Relaxed structures from a DFT study of interstitial H in amorphous In-Ga-Sn oxide (In:Ga:Sn = 4:1:1)

They can include metastable forms and reference structures, such as a clean host or a free molecule. Learned potentials proposed many of the starting structures, and made any amorphous part.

A periodic cell (Ga10HIn40O95Sn10, charge -1), relaxed in r2SCAN:
156
Lattice="12.6708 0 0 0 12.6708 0 0 0 12.6708" pbc="T T T"
O 7.96 5.972 0.023
In 1.667 10.423 0.047
O 2.847 1.605 0.124
O 10.549 10.517 0.074
O 5.237 6.302 0.165
In 0.543 7.457 0.225
Ga 3.412 3.367 0.292
In 12.553 4.152 0.252
In 9.876 6.962 0.27
In 9.555 2.493 0.537
O 7.471 1.203 0.577
Sn 6.397 4.692 0.671
O 7.502 10.718 0.669
In 5.275 10.456 0.948
O 4.74 12.502 0.88
Ga 1.251 1.256 1.059
O 5.064 3.186 1.096
O 1.964 3.97 1.216
O 2.473 7.1 1.283
O 3.33 9.68 1.26
O 1.302 12.105 1.285
O 8.114 3.69 1.41
O 0.434 9.256 1.514
O 10.157 0.823 1.558
O 0.024 5.846 1.579
O 6.716 7.918 1.55
O 11.166 3.347 1.653
In 8.441 12.338 1.742
In 5.736 1.321 1.918
O 9.921 8.02 2.033
In 11.234 10.149 2.105
In 8.014 9.301 2.363
Sn 2.139 5.568 2.5
O 0.809 1.595 2.833
O 6.527 5.085 2.8
O 6.066 10.127 2.841
O 9.326 10.823 2.827
In 2.142 8.879 2.892
Ga 8.223 4.426 3.081
In 11.579 4.779 3.094
O 4.002 5.189 3.075
O 6.963 0.141 3.284
In 11.209 1.205 3.309
In 5.896 7.039 3.267
H 4.639 9.265 3.378
O 11.926 11.882 3.47
In 1.495 12.187 3.453
O 9.614 5.483 3.595
O 3.722 12.596 3.672
O 5.773 2.308 3.817
O 0.932 4.642 3.839
Ga 4.94 3.938 4.003
O 1.991 7.038 4.003
O 3.921 9.359 4.036
Sn 10.069 7.525 4.074
O 8.022 8.041 4.105
O 11.107 9.239 4.05
O 11.841 6.586 4.184
O 1.421 10.301 4.312
In 5.333 11.297 4.283
Ga 7.562 1.528 4.449
O 8.369 3.226 4.424
O 9.447 0.83 4.532
O 11.603 2.971 4.489
In 1.176 2.804 4.724
O 3.343 3.109 4.936
In 11.011 10.904 5.226
O 1.58 0.776 5.298
In 3.774 1.088 5.404
Sn 0.674 6.206 5.403
In 4.585 7.834 5.589
In 10.007 3.748 5.704
O 5.54 4.545 5.703
O 6.044 9.63 5.853
O 9.734 7.586 6.061
O 11.514 0.115 6.237
In 7.827 8.518 6.188
O 4.953 12.118 6.169
O 7.494 1.165 6.271
In 1.446 9.862 6.344
O 1.57 4.611 6.364
O 11.596 5.095 6.516
O 9.222 11.196 6.5
Sn 9.493 0.573 6.555
O 1.034 7.703 6.625
In 3.687 4.446 6.739
O 12.103 10.034 6.744
O 8.657 4.923 6.81
O 3.416 9.263 6.771
Ga 0.517 0.441 6.853
Ga 6.859 5.179 6.868
O 6.534 7.016 6.916
O 10.168 2.358 7.235
O 3.817 6.56 7.199
O 4.315 1.82 7.325
Sn 4.961 10.439 7.398
O 0.974 2.109 7.511
In 10.121 6.254 7.599
O 1.51 11.779 7.621
In 6.148 0.805 7.814
In 0.178 4.036 7.964
O 8.582 8.988 8.081
In 2.236 7.498 8.344
O 6.65 11.458 8.253
O 6.091 4.886 8.541
O 9.121 0.296 8.583
In 11.911 9.299 8.623
Sn 8.706 10.962 8.551
In 2.788 1.951 8.785
O 3.478 4.01 8.773
O 11.417 7.353 8.791
O 5.372 8.99 8.779
O 1.379 9.372 8.839
O 1.047 5.787 8.937
In 5.348 6.879 8.875
O 3.972 11.326 8.935
In 10.192 2.179 9.31
O 11.212 4.108 9.277
O 6.863 1.96 9.389
O 10.497 10.509 9.501
O 9.261 6.147 9.643
Sn 2.014 11.214 9.57
In 5.4 3.48 9.941
In 8.378 8.064 9.915
O 1.25 3.194 9.96
O 1.895 0.545 10.073
O 11.655 0.923 10.094
O 3.454 6.773 10.062
O 4.253 1.758 10.348
Sn 2.325 4.978 10.272
O 7.842 10.203 10.316
In 5.66 10.392 10.289
In 11.658 5.973 10.364
O 6.657 7.099 10.492
Ga 0.537 1.657 10.694
In 8.59 4.729 10.998
O 0.468 11.048 10.959
In 7.538 0.929 11.111
O 9.153 2.598 11.11
In 11.164 11.756 11.097
O 5.864 12.266 11.122
O 3.767 4.288 11.445
O 3.185 11.214 11.386
O 6.72 3.907 11.498
O 9.116 12.274 11.455
O 0.815 5.504 11.583
Sn 4.041 0.319 11.692
O 1.881 8.545 11.688
O 11.48 7.579 11.77
O 8.57 8.432 12.026
O 5.38 9.063 11.986
Ga 8.764 10.414 12.005
O 10.541 4.996 12.056
In 3.687 7.708 12.264
Ga 6.718 7.518 12.366
O 0.145 2.047 12.456

A periodic cell (Ga10HIn40O95Sn10, charge -1), relaxed in HSE06:
156
Lattice="12.6708 0 0 0 12.6708 0 0 0 12.6708" pbc="T T T"
O 7.963 6.016 0.058
In 1.689 10.451 0.081
O 10.547 10.513 0.055
O 2.862 1.591 0.16
O 5.255 6.34 0.19
In 0.572 7.473 0.22
Ga 3.428 3.352 0.281
In 12.607 4.174 0.252
In 9.887 7.008 0.261
O 7.572 1.248 0.403
In 9.552 2.532 0.487
O 7.506 10.729 0.639
Sn 6.412 4.73 0.652
O 4.846 12.574 0.889
O 5.103 3.213 1.036
In 5.265 10.499 0.994
Ga 1.252 1.249 1.064
O 1.993 3.993 1.201
O 2.515 7.114 1.284
O 1.243 12.108 1.307
O 8.085 3.664 1.395
O 3.299 9.812 1.373
O 10.225 0.896 1.523
O 0.417 9.253 1.518
O 11.148 3.453 1.567
O 0.075 5.868 1.576
O 6.675 8.038 1.589
In 8.541 12.368 1.571
In 5.926 1.423 1.826
O 9.928 8.068 2.02
In 11.201 10.091 2.095
In 7.977 9.414 2.415
Sn 2.158 5.574 2.49
O 6.566 5.15 2.732
O 9.357 10.879 2.748
O 0.79 1.597 2.83
In 2.09 8.871 2.886
O 6.097 10.34 2.877
Ga 8.233 4.448 3.039
O 7.228 0.372 3.07
In 11.577 4.802 3.066
O 3.974 5.115 3.131
In 11.195 1.189 3.319
In 5.988 7.042 3.308
H 4.573 9.071 3.301
O 9.614 5.548 3.463
O 11.914 11.885 3.534
In 1.423 12.168 3.472
O 5.778 2.308 3.785
O 0.932 4.645 3.819
O 3.572 12.509 3.772
O 1.955 7.032 3.968
O 3.927 9.226 4.004
Ga 4.867 3.853 4.066
Sn 10.053 7.529 4.055
O 8.022 8.091 4.099
O 11.046 9.257 4.068
O 11.817 6.578 4.202
O 1.45 10.279 4.337
In 5.012 11.088 4.349
Ga 7.628 1.564 4.416
O 11.592 2.991 4.441
O 8.394 3.28 4.405
O 9.521 0.91 4.615
In 1.162 2.797 4.659
O 3.313 3.035 5.001
O 1.495 0.798 5.323
In 11.027 10.9 5.272
Sn 0.674 6.201 5.375
In 3.676 1.007 5.481
In 4.641 7.757 5.64
In 10.015 3.697 5.716
O 5.501 4.508 5.746
O 6.009 9.553 5.895
O 9.688 7.516 6.037
O 7.497 1.145 6.236
In 7.815 8.478 6.197
O 4.874 12.026 6.186
O 1.561 4.624 6.344
O 11.497 0.063 6.365
In 1.455 9.838 6.363
O 11.581 5.057 6.511
O 9.224 11.195 6.509
Sn 9.487 0.561 6.597
O 1.062 7.671 6.608
O 12.115 9.967 6.739
In 3.647 4.453 6.754
O 8.649 4.876 6.81
O 3.427 9.241 6.752
Ga 0.505 0.446 6.911
Ga 6.853 5.134 6.893
O 6.536 6.974 6.928
O 3.823 6.548 7.234
O 10.156 2.342 7.269
O 4.291 1.706 7.367
Sn 4.959 10.39 7.442
O 0.964 2.104 7.583
In 10.115 6.215 7.588
O 1.504 11.754 7.635
In 6.161 0.776 7.773
In 0.192 4.048 7.951
O 8.571 8.982 8.068
O 6.64 11.441 8.225
In 2.228 7.484 8.342
Sn 8.698 10.946 8.54
O 9.08 0.277 8.609
O 6.091 4.881 8.572
In 11.905 9.263 8.617
In 2.794 1.946 8.823
O 3.486 3.986 8.77
O 11.425 7.316 8.772
O 5.397 8.959 8.81
O 1.085 5.768 8.923
In 5.344 6.852 8.909
O 1.369 9.348 8.854
O 3.954 11.228 8.984
In 10.246 2.218 9.324
O 11.247 4.137 9.271
O 6.82 1.936 9.358
O 10.504 10.495 9.47
O 9.201 6.168 9.588
Sn 2.005 11.204 9.591
In 8.321 8.062 9.891
O 1.87 0.535 10.047
O 1.269 3.194 9.993
In 5.413 3.462 9.956
O 11.647 0.929 10.136
O 3.445 6.764 10.07
Sn 2.329 4.96 10.27
O 7.833 10.199 10.295
In 5.646 10.371 10.323
O 4.231 1.786 10.415
In 11.662 5.99 10.371
O 6.621 7.133 10.534
Ga 0.546 1.654 10.704
In 7.585 0.886 11
In 8.591 4.785 10.992
O 0.479 11.039 10.971
O 9.166 2.654 11.057
In 11.173 11.723 11.073
O 5.868 12.266 11.077
O 3.765 4.31 11.45
O 3.17 11.276 11.427
O 9.138 12.245 11.439
O 6.729 3.994 11.467
O 0.816 5.517 11.564
Sn 4.09 0.331 11.732
O 1.931 8.577 11.739
O 11.514 7.596 11.777
O 10.51 5.076 12.009
O 8.569 8.432 11.994
O 5.34 9.099 12.033
Ga 8.766 10.388 11.985
In 3.708 7.662 12.225
Ga 6.728 7.562 12.416
O 0.184 2.075 12.46

A periodic cell (Ga10HIn40O95Sn10, charge -1), relaxed in r2SCAN:
156
Lattice="12.6708 0 0 0 12.6708 0 0 0 12.6708" pbc="T T T"
O 10.564 10.507 0.041
In 1.805 10.507 0.112
O 2.917 1.573 0.163
In 12.532 4.213 0.196
O 7.955 6.026 0.17
In 9.939 7.047 0.238
In 0.607 7.521 0.165
Ga 3.455 3.341 0.316
O 7.723 1.225 0.386
O 5.272 6.313 0.494
In 9.527 2.426 0.553
Sn 6.449 4.572 0.736
O 7.59 10.713 0.717
O 4.982 12.463 0.76
Ga 1.251 1.333 1.025
In 5.449 10.374 1.052
O 5.059 3.112 1.212
O 2.014 3.989 1.223
O 1.235 12.186 1.238
O 2.642 7.119 1.294
O 10.303 0.776 1.533
O 8.134 3.674 1.473
O 0.518 9.279 1.488
O 11.17 3.387 1.574
O 0.092 5.901 1.558
O 6.624 8.265 1.647
O 3.377 10.086 1.601
In 8.503 12.363 1.686
O 10.115 8.174 1.919
In 11.227 10.132 2.028
In 5.417 1.139 2.24
Sn 2.049 5.588 2.485
In 5.269 6.99 2.644
O 0.811 1.668 2.806
O 6.412 5.033 2.828
In 2.175 8.798 2.82
In 7.851 9.464 3.018
O 6.109 10.675 3.014
O 9.412 10.924 2.968
O 7.246 0.608 3.051
Ga 8.201 4.567 3.071
In 11.527 4.775 3.053
O 9.572 5.721 3.147
In 11.272 1.201 3.302
O 3.934 5.352 3.277
O 3.756 0.15 3.399
In 1.507 12.28 3.369
O 12.048 11.865 3.48
O 4.134 8.511 3.729
O 0.9 4.623 3.833
O 1.776 7.051 3.94
Sn 10.106 7.638 3.912
O 11.34 9.229 4.004
In 4.362 10.75 4.043
O 5.662 2.281 4.084
Ga 5 4.009 4.051
O 11.712 6.497 4.237
O 2.109 10.434 4.295
Ga 7.668 1.685 4.45
O 11.619 3.002 4.465
O 8.378 3.439 4.474
O 9.549 1.038 4.602
O 6.205 7.04 4.644
In 1.219 2.817 4.774
H 6.248 6.111 4.929
O 3.368 3.166 5.004
In 10.912 10.923 5.1
O 1.68 0.764 5.237
In 3.979 1.103 5.305
Sn 0.588 6.188 5.409
In 4.454 7.814 5.669
In 10.068 3.65 5.765
O 5.611 4.643 5.772
O 9.447 7.352 5.818
O 5.887 9.407 5.928
O 4.522 11.792 5.87
In 7.687 8.406 6.147
O 11.558 0.09 6.178
O 7.573 1.257 6.267
In 1.419 9.908 6.281
O 1.569 4.66 6.368
O 11.583 5.087 6.531
O 9.246 11.237 6.466
Sn 9.557 0.577 6.582
O 1.041 7.712 6.575
O 12.075 9.994 6.58
In 3.689 4.461 6.744
Ga 0.567 0.435 6.767
O 3.315 9.235 6.805
O 8.715 4.692 7.009
Ga 6.945 5.066 7.074
O 3.856 6.551 7.231
O 4.443 1.647 7.31
O 10.351 2.295 7.301
O 1.038 2.128 7.384
O 6.862 6.898 7.366
Sn 4.904 10.462 7.359
In 10.026 6.257 7.548
O 1.444 11.731 7.6
In 6.338 0.856 7.885
In 0.197 4.032 7.958
O 8.639 8.979 7.984
O 6.62 11.458 8.063
In 2.215 7.532 8.314
In 11.859 9.288 8.476
Sn 8.685 10.942 8.517
O 9.003 0.301 8.571
O 6.003 4.809 8.631
O 11.404 7.331 8.644
In 2.844 1.877 8.69
O 3.459 3.946 8.741
O 5.302 8.977 8.791
O 1.076 5.812 8.925
In 5.364 6.852 8.932
O 1.305 9.352 8.87
O 3.925 11.304 8.914
O 11.264 4.162 9.297
O 6.926 2.039 9.444
In 10.235 2.254 9.353
O 10.529 10.536 9.396
Sn 1.987 11.199 9.567
O 9.228 6.193 9.65
In 8.211 8.043 9.81
O 1.242 3.181 9.884
O 1.873 0.542 9.967
In 5.398 3.444 10.031
O 11.648 0.919 10.1
O 3.461 6.726 10.064
Sn 2.32 4.916 10.241
O 7.764 10.154 10.246
In 11.672 6.049 10.299
In 5.559 10.363 10.311
O 4.207 1.782 10.363
Ga 0.551 1.646 10.645
O 6.57 7.066 10.641
O 5.903 12.302 10.902
In 7.646 0.874 11.042
O 0.534 11.076 11.023
O 9.222 2.706 11.1
In 8.616 4.799 11.065
In 11.207 11.698 11.057
O 9.154 12.139 11.288
O 3.248 11.247 11.369
O 6.731 3.977 11.536
O 3.786 4.329 11.482
O 0.864 5.538 11.564
Sn 4.156 0.322 11.692
O 11.566 7.658 11.691
O 2.049 8.617 11.772
O 10.574 5.135 12.032
O 8.573 8.419 11.951
O 5.338 9.041 12.032
Ga 8.759 10.371 11.997
In 3.773 7.536 12.094
O 0.222 2.14 12.391
Ga 6.828 7.595 12.499

A periodic cell (Ga10HIn40O95Sn10, charge -1), relaxed in HSE06:
156
Lattice="12.6708 0 0 0 12.6708 0 0 0 12.6708" pbc="T T T"
O 10.558 10.492 0.013
In 1.807 10.52 0.128
O 2.935 1.573 0.18
In 12.573 4.225 0.193
O 7.963 6.04 0.166
In 9.949 7.065 0.186
In 0.606 7.54 0.187
O 7.771 1.252 0.317
Ga 3.47 3.343 0.309
In 9.534 2.454 0.53
O 5.286 6.317 0.511
O 7.508 10.799 0.585
Sn 6.464 4.58 0.739
O 4.988 12.483 0.766
Ga 1.266 1.327 1.026
In 5.455 10.385 1.053
O 5.076 3.116 1.196
O 2.038 4.002 1.222
O 2.666 7.122 1.304
O 1.236 12.185 1.261
O 11.164 3.464 1.52
O 8.153 3.702 1.461
O 0.129 5.905 1.547
O 0.512 9.288 1.508
O 10.263 0.828 1.564
O 3.383 10.101 1.62
In 8.466 12.376 1.621
O 6.62 8.284 1.66
O 10.212 8.046 1.928
In 11.16 10.062 2.009
In 5.367 1.145 2.263
Sn 2.06 5.592 2.48
In 5.274 6.986 2.652
O 0.803 1.661 2.801
O 6.413 5.011 2.834
In 2.187 8.796 2.817
O 9.333 10.876 2.795
O 7.231 0.641 2.994
In 11.529 4.796 3.042
O 6.093 10.68 3.019
Ga 8.189 4.522 3.095
In 7.805 9.458 3.123
In 11.237 1.179 3.324
O 3.936 5.338 3.273
O 9.564 5.65 3.319
O 3.726 0.149 3.42
In 1.473 12.274 3.384
O 12.027 11.883 3.541
O 4.135 8.51 3.747
O 0.893 4.626 3.817
O 1.778 7.047 3.921
Sn 10.082 7.617 3.931
O 11.221 9.269 4.011
In 4.336 10.754 4.025
O 5.617 2.259 4.093
Ga 4.987 3.995 4.064
O 11.735 6.532 4.213
O 2.093 10.433 4.295
Ga 7.68 1.618 4.447
O 11.592 2.996 4.436
O 8.379 3.36 4.467
O 9.544 0.953 4.623
O 6.173 7.004 4.646
In 1.214 2.807 4.705
H 6.192 6.08 4.94
O 3.343 3.155 5.029
O 1.651 0.779 5.243
In 10.971 10.93 5.176
In 3.956 1.087 5.324
Sn 0.592 6.207 5.388
In 4.483 7.828 5.686
In 10.058 3.659 5.752
O 5.588 4.63 5.787
O 9.476 7.378 5.853
O 4.5 11.759 5.864
O 5.914 9.395 5.954
In 7.7 8.388 6.176
O 11.554 0.085 6.275
O 7.556 1.196 6.258
O 1.562 4.695 6.348
In 1.465 9.919 6.297
O 11.579 5.081 6.508
O 9.272 11.22 6.477
Sn 9.543 0.562 6.606
O 1.071 7.708 6.561
O 12.131 9.961 6.589
In 3.658 4.487 6.733
Ga 0.577 0.454 6.799
O 3.337 9.231 6.815
O 8.7 4.726 6.96
Ga 6.928 5.069 7.085
O 3.861 6.561 7.235
O 4.431 1.582 7.325
O 10.269 2.308 7.303
O 1.043 2.141 7.418
O 6.821 6.896 7.354
Sn 4.917 10.456 7.367
In 10.042 6.238 7.552
O 1.455 11.731 7.606
In 6.334 0.838 7.882
In 0.226 4.06 7.934
O 8.624 8.972 8
O 6.618 11.451 8.057
In 2.225 7.533 8.305
In 11.888 9.265 8.479
Sn 8.695 10.925 8.511
O 8.988 0.269 8.57
In 2.856 1.893 8.702
O 3.465 3.949 8.721
O 6.016 4.816 8.66
O 11.41 7.318 8.65
O 5.32 8.978 8.799
O 1.11 5.815 8.918
In 5.363 6.856 8.947
O 1.322 9.348 8.882
O 3.924 11.261 8.93
O 11.295 4.191 9.256
O 6.908 2.012 9.443
In 10.283 2.296 9.352
O 10.552 10.522 9.363
O 9.188 6.196 9.617
Sn 1.995 11.208 9.572
In 8.199 8.044 9.816
O 1.869 0.551 9.942
O 1.257 3.196 9.892
In 5.419 3.437 10.043
O 11.651 0.942 10.118
O 3.464 6.732 10.079
Sn 2.337 4.918 10.235
O 7.777 10.155 10.229
In 11.709 6.053 10.299
In 5.578 10.355 10.316
O 4.208 1.794 10.386
Ga 0.566 1.657 10.643
O 6.559 7.098 10.653
O 5.895 12.298 10.89
In 7.664 0.843 11.004
O 0.541 11.09 11.016
In 11.214 11.68 11.024
O 9.248 2.75 11.07
In 8.619 4.822 11.058
O 9.182 12.135 11.251
O 3.221 11.289 11.385
O 6.738 4.013 11.534
O 3.788 4.325 11.472
O 0.875 5.535 11.548
Sn 4.173 0.327 11.7
O 11.599 7.663 11.681
O 2.053 8.629 11.818
O 8.571 8.429 11.949
O 10.578 5.175 11.983
O 5.315 9.051 12.038
Ga 8.753 10.383 11.977
In 3.775 7.547 12.103
O 0.258 2.152 12.392
Ga 6.83 7.603 12.518
